compound; space group; system; theory; remark; result; observed
InGaTe2; -; sheet; DFT-PBE; -; CBM depth below vacuum 4.0 eV; -
wurtzite gallium(III) arsenide; P6₃mc; -; DFT-r2SCAN; -; bulk modulus B_0 74 GPa; GaAs (F-43m): bulk modulus = 75.3 GPa (298 K, adiabatic)
ordered MoSe₀.₅S₁.₅; P3m1; under biaxial strain of -0.8% in the (0001) plane; rev-vdW-DF2; -; perpendicular strain ε_⊥ along the (0001) normal 0.357 %; -
Ga2AlSb3; Imm2; -; HSE06@PBE; -; calculated bandgap 0.8 eV; -
Ge₂Si; P3̄m1; -; DFT-PBE; without LO-TO splitting; highest phonon wavenumber at q = 0 (without LO–TO splitting) 387 cm⁻¹; -
SnGeSeTe; R3m; -; DFT (LDA); -; calculated bandgap 0.3 eV; -
dipalladium silicide (Pd₂Si); P6₃/mmc; P = 10 GPa; SCAN; -; density of states within about 0.2 eV of the Fermi energy 0.412 states/eV per atom; -
NaSn2As2; R-3m; +0.75% biaxial strain in the (0001) plane; DFT-r2SCAN; -; "density of states within about 0.2 eV of the Fermi energy 0.304 states/eV per atom; energy relative to the unstrained structure 1.062 meV per atom; average in-plane stress (σ_xx + σ_yy)/2 (tensile > 0) 0.864 GPa"; -
Co₂NiCu; R3m; -; DFT-r2SCAN; -; net spin moment 1.0 μB per atom; -
Cu₃AsS₃; R3c; -; DFT-PBEsol; -; "density 5.038 g cm⁻³; average nearest-neighbour interatomic distance 2.229 angstrom; a-axis length 10.19 angstrom; c lattice constant 7.951 angstrom; ⟨d⟩ from the Cu site to its 3 NNs 2.231 angstrom"; Cu3AsS3 (I-43m): density = 4.5 g/cm³ (approximate)
low quartz (silicon dioxide); -; under biaxial strain of +1% in the (0001) plane; LAK; -; "energy relative to the unstrained structure 0.269 meV per atom; average in-plane stress (σ_xx + σ_yy)/2 (tensile > 0) 0.995 GPa"; -
1T-TiSe2; P-3m1; at 1 GPa; PBE+D3(BJ); -; volume change -2.144 %; -